First-principles data

When Zr₁₀In₃Bi₃ (space group P-62m, #189) is calculated with r²SCAN+rVV10, the K0 is 108 GPa.
When In₃GeO₆ (space group R-3, #148) is calculated with DFT (PBEsol), the line resistivity at 8 nm linewidth and 300 K (square cross-section) is 56.3 μΩ·cm.
When La₂In (space group P6₃/mmc, #194) is calculated with DFT (PBEsol), the K0 is 45 GPa.
We ran DFT (r2SCAN) on a (01-11)-oriented surface of Sc₃IrZn₂ (space group P-3m1, #164) and found that its work function is 3.34 eV.
When SnGe₂O₆ (space group P4₂/mnm, #136) is calculated with r²SCAN+rVV10, without spin-orbit coupling, over all directions, the conduction-band effective mass is 0.25 mₑ.
When HgZnS2 (space group R3m) is calculated with G0W0 from r²SCAN (with r²SCAN's spin-orbit coupling added), the smallest direct bandgap in single-shot GW (G₀W₀) with spin–orbit effects is 1.52 eV and the theoretical ΔEg (direct minus fundamental, SOC-corrected G0W0) is 0.00 eV.
When Ca2NiWO6 (space group P21/c) (temperature: 300) is calculated with hybrid DFT (HSE06) (remark: without scattering by spins), the maximum directional lattice thermal conductivity κ_lat at T = 300 K (BTE with HSE06 force constants) is 5.10 W m-1 K-1, the average isotopically pure lattice thermal conductivity at 300 K (BTE, HSE06) is 4.72 W m-1 K-1, the 300 K lattice thermal conductivity (LTC) along a from the Peierls–Boltzmann equation using HSE06 is 4.72 W m-1 K-1, the b-axis lattice thermal conductivity at 300 K (HSE06, phonon BTE) is 4.31 W m-1 K-1 and the κL,c (300 K, BTE, HSE06) is 4.82 W m-1 K-1.
We ran r²SCAN+U with independent particles and r²SCAN+U's gap, at long wavelengths on barium monoferrite (space group Cmc2₁, #36) and found that its static birefringence Δn (IPA) is 0.014 and its static refractive index in the independent-particle approximation is 2.05.